Computed values

Calculations on an O atom (bonded to 3 In and 1 Ga at 2.11 to 2.23 Å) in a-InGaZnO4 at a low density of 5.53 g/cm³ (pristine structure from quench run 8) with r2SCAN with semicore states (remark: such values missed their lab check; a learned potential made the glass) yield a C_Q (e²qQ/h) of ¹⁷O of -2.25 MHz.